Computed values

YVAl$_{6}$ [No. 107], (100) face, d$_{slab}$ = 8.0 Å | DFT-LDA (remark: doubtful: it includes the strain energy of another functional's geometry) | surface energy per unit area: 1.46 J/m²
Ru$_{2}$IrAg [No. 47] | GGA-PBE | theoretical E$_{g}$: 0.00 eV
TiCr3Fe4S8 [P-3m1] | RPBE (remark: not the ground state; doubtful: it includes the strain energy of another functional's geometry) | formation energy per atom: -0.58 eV/atom
Cs$_{2}$CdF$_{4}$ [No. 139], (001) face, d$_{slab}$ = 14.9 Å | HSE06 hybrid DFT | electron affinity χ: 1.07 eV
InGa$_{4}$ [No. 125], (100) face, d$_{slab}$ = 11.4 Å | GGA-PBEsol | average distance from each atom to its closest neighbor: 2.684 Å | separation of the film's two opposite outermost atomic planes: 9.703 Å | shortest interatomic distance: 2.636 Å
YSc4Al2N7 [Cm] | GGA-PBE | theoretical E$_{g}$: 0.28 eV
Hg$_{6}$S$_{3}$Se$_{2}$Te [No. 156], neutral Hg vacancy (V$_\text{Hg}$) (site 5 of 6), periodic cell with 36 atoms | PBE+D4 | theoretical energy gap between occupied and unoccupied states: 0.000 eV
NaLiY$_{2}$Se$_{4}$ [No. 12] | GGA-PBE (remark: doubtful) | conduction-band effective mass: 0.46 m_0
Si$_{2}$GeSn [No. 156] | GGA-PBE | electronic DOS in a window of about ±0.4 eV centered on the Fermi energy: 0.111 states/eV per atom
GeSb$_{2}$SeTe$_{3}$ [No. 160] | vdW-DF-cx | lowest optical phonon frequency at Γ (imaginary shown as negative): 39.99 cm-1
Nb$_{2}$TiVSe$_{8}$ [No. 12] | PET-OMat-S (machine-learned potential) | average volume per atom: 21.7 Å³/atom
SrCd$_{2}$P$_{2}$ [No. 12] | GGA-PBEsol | highest Γ-point phonon frequency of the simulation cell: 286.9 cm-1
YCoO$_{3}$ [No. 167] | GGA-PBEsol | formation energy per atom: -2.38 eV/atom
4H-Ge, neutral monovacancy (V$_\text{Ge}$) (site 2 of 2), periodic cell with 32 atoms | GGA-PBE | average displacement of first-nearest-neighbor atoms away from the defect site: -0.138 Å | maximum host-atom displacement Δr$_{max}$: 0.409 Å
TaNbSe$_{8}$ [No. 89] | GGA-PBE | electronic DOS in a window of about ±0.4 eV centered on the Fermi energy: 0.257 states/eV per atom
In4AlP2As3 [Cm] | PET-OMAD-S (machine-learned potential) | compression modulus: 61 GPa